DFT results

Q: What does PBE0-D3(BJ)//ωB97X-D3(BJ) give for the gas-phase addition RuO4 + Si2H6 → RuO2(SiH3O)2 (remark: not checked against measurements)?
A: The enthalpy of reaction at 298 K is -368.5 kJ mol⁻¹.

Q: What does RPBE give for an isolated W adatom on clean Ta-terminated θ-TaN(0001) (remark: the same calculation in r2SCAN+rVV10 missed its lab check on metal adatoms)?
A: The energy change on adsorbing an isolated atom on the surface (negative if bound) is -5.991 eV.

Q: What does r2SCAN+rVV10 give for a free-standing (110) slab of monoclinic (P21/c) Hf0.5Zr0.5O2 with 8 cation layers (Hf/Zr in alternate layers, double-sided adsorption, 5 H2O per side, cell area 38 Å²) (remark: not checked against measurements; some molecules are loosely bound and turn easily; sensitive to the arrangement of H)?
A: The absolute vacuum-level difference between the two surfaces is 0.24 eV and the ionization energy shift with respect to the bare film (referenced to the bulk band edge, average of both faces) is 0.59 eV.

Task: estimate the r2SCAN-D4//ωB97X-D3(BJ) result for gaseous AuMe3 (name: trimethylgold) (remark: not checked against measurements).
Answer: vertical ionization potential 8.35 eV, IP_ad 7.88 eV, electron affinity at the fixed neutral geometry 0.91 eV, electron affinity (adiabatic) 1.23 eV and vertical detachment energy of the anion 1.54 eV

Q: What does LC-ωPBE-D3(BJ)/SMD//B3LYP-D4 give for the transformation of HF plus Si(OH)(SiH3)2(OSiH3) into SiF(OH)(SiH3)(OSiH3) plus SiH4 under aqueous conditions (undissociated solutes at 1 mol L⁻¹ in pure water, no explicit solvent molecules) (remark: checked against only a few measurements; the continuum hydrates HF too weakly)?
A: The reaction free energy at 25 °C is -146.7 kJ mol⁻¹.

Task: estimate the r2SCAN+rVV10 result for the reaction Ca* + 2 F* + 2 CH4(g) → Ca vacancy + Ca(CH3)2(g) + 2 HF(g) at a top Ca atom (originally bonded to 7 F) on (111) surface of CaF2 (1.52 nm² surface cell) (remark: this method missed its lab check on which materials etch).
Answer: energy change of the overall reaction per etched atom 12.17 eV

Task: estimate the RPBE ΔSCF on r2SCAN+rVV10 geometries result for a surface Ni atom (bonded to 4 Si, and to Br of the adsorbate; 0.2 Å above the adsorbate-free surface's top heavy atom) beside reacted SiBr4 (split into Br3Si (on Ni and Si) and Br (on Si)) on bare NiSi(010), in the setting Pnma, whose b is the shortest axis (coverage 0.89 per nm²) (remark: its lab check passed, but had no case like this; the thin slab distorts; the surface is metastable, as it has a lower form; its calibration, in a metal, may not carry over; other products may be lower).
Answer: Ni 2p3/2 BE (vs. E_F, one-point calibration to experiment) 852.85 eV

Q: What does scalar-relativistic PBE0 give for a neutral P atom interacting with a neutral Te atom in vacuum (zero of energy at infinitely separated atoms, lowest electronic state obtained) (remark: not checked against measurements)?
A: The E_int at R = 2 Å is -2.297 eV and the E_int at R = 2.2 Å is -3.128 eV.